First-principles data

an O vacancy with added 2 F near the interface of amorphous Al2O3 on amorphous InGaZn4O7, 1.0 Å into the amorphous InGaZn4O7 from interface 1 by r²SCAN (remark: one site in one model; not checked against measurements) → binding energy (positive if bound) relative to 2 free F atoms (charge 0 before and after) 9.94 eV
initially clean Cu(111) with 4.6 H atoms added per nm², recoil ejection of H from the surface, H recoil perpendicular to and away from the surface, outermost site, 3 H–Cu surface bonds, cell area 0.66 nm², 0 K by r²SCAN → mean length of its H-Cu bonds to the surface (before the kick) 1.73 Å, Bader charge of the kicked H (before the kick) -0.27 e, mean Bader charge of the Cu bonded to it (before the kick) 0.14 e
Ni₂Si growth by thermal ALD from successive pulses of Ni(CH₂CHCH₂)₂, SiCl₄ and H₂ on a δ-Ni₂Si(100) substrate with Ni termination (cell axes b < a < c), doses: 10 Pa for 2 s then 100 Pa for 10 s then 100 Pa for 10 s, with 5 s purges by a mean-field microkinetic model on optB88-vdW//rev-vdW-DF2 (worse than guessing on published processes) (remark: this model missed its lab check; growth from the precursor alone may be false; the precursor already loosens a ligand as it lands; the model has no sink for the precursor's carbon, so any that stays limits growth; self-limited growth, off the film's composition) → net Ni growth per cycle (100 °C) 3.3 atoms/nm², net Si growth per cycle (100 °C) 0.0097 atoms/nm²
CH₃CHCH₂/Mo(111) by detailed balance with unit sticking on rev-vdW-DF2 (remark: this method missed its lab check on binding energies) → log10 of the desorption rate constant in s⁻¹ (200 °C) 1.3, log10 of the desorption rate constant in s⁻¹ (300 °C) 4.1, log10 of the desorption rate constant in s⁻¹ (400 °C) 6.0
a-In–Ga–Zn–O with cation ratio In:Ga:Zn = 1:3:2, Ga atom (bonded to 4 O; 2.77 Å from the defect) at interstitial H (charge +1; as a hydroxyl; nearest metals Ga at 2.5 Å, Zn at 2.6 Å, Zn at 2.6 Å, Zn at 2.7 Å and Zn at 2.7 Å) by HSE06 on r2SCAN geometries (remark: such values missed their lab check; a learned potential made the glass) → quadrupole coupling C_Q of ⁷¹Ga 11.3 MHz
clean TiN(100) surface, reaction MoCl5 → MoCl4* + Cl* at a full inhibitor layer of aniline (bound by aniline → C6H6N* + ½ H2; 4.5 per nm²), less one molecule per cell,, supercell area of 1.78 nm² by r2SCAN+rVV10 (remark: not checked against measurements; from a constrained structure, not a true saddle; the top may be a constrained point on the way into the layer) → transition-state energy (relative to the separated reactants) -1.36 eV, shift of the transition-state energy by the inhibitor (inhibited less uninhibited surface, each at its best site) 4.27 eV
orthorhombic (Pca2_1) HfO₂(001) ferroelectric capacitor with Ru(0001) electrodes at zero bias, 8 cation planes thick, hcp Ru strained to fit the film, abrupt single-domain model, polarization counted from cubic fluorite, at the interface that the polarization points toward by r2SCAN+rVV10 (remark: not checked against measurements; the electrode is strained by up to 6.4%) → distance from the film's outermost cations to the electrode's first plane 2.54 Å, buckling of the electrode's first plane 0.31 Å, Bader charge of the nearer half of the electrode -1.45 e/nm², mean Bader charge of the film's outermost O -1.24 e, greatest height of the film's O beyond its outermost cations 0.47 Å
β-Si3N4(0001) with 6.0 NH2 and 6.0 NH per nm², C atom (in CH3; bonded to 3 H, and to N of the surface) of reacted CH2 (turned into CH3 (with H from the slab, on N)), coverage 0.67 per nm² by r2SCAN ΔSCF on r2SCAN+rVV10 geometries (remark: its lab check passed, but had no case like this; other products may be lower) → core-level C 1s binding energy (from the vacuum level of the adsorbate-free surface, calibrated to one measured line) 289.86 eV
a-In-Zn-O (cation ratio In:Zn = 1:5), Zn atom (bonded to 4 O; 3.36 Å from the defect) at an O vacancy (charge +2; the missing O was bonded to 4 Zn; nearest metals Zn at 2.0 Å, Zn at 2.4 Å, Zn at 2.4 Å, Zn at 2.5 Å and Zn at 3.2 Å) by r²SCAN (remark: not checked against measurements; a learned potential made the glass; includes a lasting rearrangement of the glass; without the cell's charged background, about 0.2 eV higher per unit of positive charge; with the core hole its sign may differ) → initial-state Zn 1s binding-energy shift (relative to its element's mean in the defect-free film) -0.07 eV, initial-state Zn 1s binding-energy shift (relative to the same atom without the defect) 0.01 eV
reduced-density amorphous InGaZnO₄ (ρ = 5.24 g cm⁻³), Ga atom (with a share of the trapped electrons; neighbours O at 1.88, 1.89 and 1.90 Å; nearest metal Ga at 2.57 Å; 1.6 Å from the defect) at an O vacancy (charge 0; the missing O was bonded to 2 Ga and 2 Zn; nearest metals Ga at 1.5 Å, Ga at 1.6 Å, Zn at 2.5 Å, Zn at 3.3 Å and Zn at 3.6 Å) by LAK on r2SCAN geometries (remark: such values missed their lab check; a learned potential made the glass) → quadrupole coupling C_Q of ⁷¹Ga 15.9 MHz, field-gradient asymmetry η 0.33
bare Au(111), ordered monolayer of the thiol C2H6S (R-SH → RS* + ½ H2, R = ethyl), 5.49 molecules per nm², 2 per cell by r2SCAN+rVV10 on rev-vdW-DF2 geometries (remark: not checked against measurements; without the herringbone reconstruction) → work function of the uncoated surface 5.28 eV
gas-phase dissociative electron attachment e⁻ + WO(OMe)2 → WO(OMe) + OCH3⁻ by r2SCAN-D4//ωB97X-D3(BJ) (remark: not checked against measurements) → thermochemical threshold energy at 0 K 3.29 eV
an isolated pair of neutral Ag and Sb atoms, lowest electronic state found, relative to the separate atoms by scalar-relativistic ωB97M-V (remark: not checked against measurements) → interaction energy (0.8 Å apart) 669.1 eV, interaction energy (0.9 Å apart) 421.7 eV, interaction energy (1 Å apart) 273.2 eV, interaction energy (1.1 Å apart) 178.0 eV, interaction energy (1.2 Å apart) 114.5 eV, interaction energy (1.3 Å apart) 73.44 eV
polar Pca2₁ HfO₂ with cation-site fractions of 3.12% La and 3.12% Nb, mechanically free, single SQS configuration Hf₃₀LaNbO₆₄, uniform polarization flip, spacer layers turn polar and polar layers turn into spacers by GGA-PBEsol (remark: not checked against measurements; another path to the same state is lower) → switching barrier 77.5 meV per formula unit
ZrNiH in Cmcm, r2SCAN structure, axes a < c < b by r2SCAN+SOC → product ρλ of resistivity and mean free path (constant mean free path, along a) 7.15 ×10⁻¹⁶ Ω m², product ρλ of resistivity and mean free path (constant mean free path, along b) 32.0 ×10⁻¹⁶ Ω m², product ρλ of resistivity and mean free path (constant mean free path, along c) 9.25 ×10⁻¹⁶ Ω m², product ρλ of resistivity and mean free path (constant mean free path, from the conductivity's mean over directions) 10.7 ×10⁻¹⁶ Ω m²
pair of neutral Ne and Pd atoms in vacuum, in the lowest electronic state located by scalar-relativistic r2SCAN → highest occupied orbital energy (1.8 Å apart) -4.17 eV, highest occupied orbital energy (2 Å apart) -4.01 eV, highest occupied orbital energy (2.2 Å apart) -3.93 eV, highest occupied orbital energy (2.4 Å apart) -3.91 eV, highest occupied orbital energy (2.6 Å apart) -3.95 eV
gas-phase dissociation HfF4(PMe3) → HfF4 + PMe3 by r2SCAN-D4//ωB97X-D3(BJ) (remark: not checked against measurements) → bond dissociation energy at 0 K 0.93 eV
an intermediate of the gas-phase ligand exchange WOCl4 + BH3 → WH(O)Cl3 + BH2Cl, singlet, with both the old and the new bonds by PW6B95-D3(BJ)//ωB97X-D3(BJ) (remark: not checked against measurements) → enthalpy at 298 K relative to the separated reactants -68.7 kJ/mol
amorphous SiO₂ surface with an OH density of 4.1 nm⁻², reaction [C6H5O3P]H* + MoCl5 → [C6H5O3P]MoCl4* + HCl at a full inhibitor layer of phenylphosphonic acid (bound by PhPO3H2 + OH* → PC6H6O3* + H2O; 3.4 per nm²), supercell area of 1.45 nm² by r2SCAN+rVV10 (remark: not checked against measurements; a chelated product may be lower; one patch of a glass that a learned potential made; the slab has a lower form) → reaction energy (from the separated reactants to the separated products) 0.84 eV
Gd-doped wurtzite AlN with Gd on 8.33% of cation sites, (0001) film, in-plane biaxial strain +2%, a single quasi-random Al₄₄Gd₄N₄₈ configuration, best (lowest) unconstrained path found for reversing P in 48 f.u. by r²SCAN (remark: not checked against measurements) → switching barrier 64.5 meV per formula unit
3C-silicon carbide, Mo_Si center by r2SCAN with HSE06 band edges (remark: such peaks were too low in GaN) → emission peak if radiative (electron capture at charge +2) 1.01 eV
the aqueous oxidation of the Si-H bond of Si(GeH3)F2-H (a cluster model of SiGe) by HO2⁻, 3 further explicit waters, etchant at 1 mol/L, multistep oxidation by PBE0-D3(BJ)/SMD//B3LYP-D4 (remark: this method missed its lab check) → Gibbs energy barrier at 25 °C (largest rise from the reactants or any minimum reached first) 53.3 kJ/mol, log10 of the Eyring rate per bond in s⁻¹ (25 °C, 1 mol/L of etchant) 3.5
one Kr atom on free-standing graphene with a ten-atom hole (two fused rings) whose 8 rim atoms each carry one H, in the physisorbed state by r2SCAN+rVV10 → distance from the sheet's mid-plane 2.32 Å, lateral distance from the defect's centre 0.03 Å, Bader charge of Kr 0.01 e, shortest distance from the guest Kr to the sheet's H 3.21 Å, shortest distance from the guest Kr to the sheet's C 3.91 Å, largest displacement of an atom of the sheet 0.13 Å
O3 adsorbed on fluorinated wurtzite ZnO(10-10), with 11.9 F per nm², coverage 0.75 per nm², intact by HSE06-D3//r2SCAN+rVV10 (remark: not checked against measurements; the surface is metastable, as it has a lower form) → adsorption energy (negative if bound) -0.18 eV
gallium nitride (GaN), V_N center, charge 0, spin 1/2, about Cs symmetry, nucleus: Ga with 3 N at 1.95 to 2.00 Å, 3.16 Å from the atom with the most spin, mean of 2 alike by DD-PBE0 on HSE06 geometries → quadrupole coupling eQVzz/h of ⁶⁹Ga 25.2 MHz, net spin on the atom (in its Voronoi cell) 0.143 electrons
Al on Ga's site near the interface of amorphous SiO₂ on amorphous InGaZnO₄ (model 2), in the amorphous InGaZnO₄, 6.4 Å away from interface 1 by HISS (remark: one site in one model; shallow levels aren't counted) → stable charge across the gap of amorphous InGaZnO4 0.00 e
bare (111)-oriented iridium surface, O atom (bonded to C; one of 4 alike) of intact adsorbed W(CO)6, surface concentration Γ = 0.98 nm⁻² by RPBE ΔSCF on r2SCAN+rVV10 geometries (remark: its lab check passed, but had no case like this; at best metastable, as a reacted form is lower) → core-level O 1s binding energy (from the Fermi level, calibrated to one measured line) 532.31 eV
gas-phase EI fragmentation pathway RuO₂Cl₂ + e⁻ → RuO₂Cl + Cl⁺ + 2e⁻ by B2GP-PLYP-D3(BJ)//ωB97X-D3(BJ) (remark: not checked against measurements) → thermochemical threshold energy at 0 K 15.37 eV
(202̄1) twin in MoP (WC prototype) by GGA-PBEsol (remark: not checked against measurements) → work of separation 3.32 J/m²
alpha-Al2O3 in R-3c, interstitial O, net spin 1 μB at charge -1 and 0 μB at charge -2 by r²SCAN (remark: one charge is never the lowest (negative U)) → mass-weighted displacement ΔQ between the charge states (-1/-2) 3.40 amu^½ Å, largest displacement of an atom between the charge states (-1/-2) 0.35 Å
dimer-reconstructed Si(100)-(2×1) surface with each dimer atom capped by one H, etch step (*Si)2SiF2 + HF(g) + H2O(g) → (*Si)SiF3 + *SiH + H2O(g) (HF breaking the Si-Si back bond, with H2O as the proton's relay; once the site has reacted with 1 HF), cell area 1.18 nm² by HSE06-D3(BJ)//r2SCAN+rVV10 (remark: not checked against measurements) → co-adsorption energy of both molecules before reaction (negative if bound) -0.73 eV, reaction energy (from the separated reactants to the separated products) -1.06 eV, reaction energy (from the separated reactants to the adsorbed products, before desorption) -1.15 eV, desorption energy of the gaseous product 0.09 eV
SiClF₃ on Si-terminated C54-TiSi₂(111) by detailed balance with unit sticking on r2SCAN+rVV10//rev-vdW-DF2 (remark: the same calculation in rev-vdW-DF2 missed its lab check on binding energies) → log10 of the desorption rate constant in s⁻¹ (200 °C) 13.3, log10 of the desorption rate constant in s⁻¹ (300 °C) 13.6, log10 of the desorption rate constant in s⁻¹ (400 °C) 13.8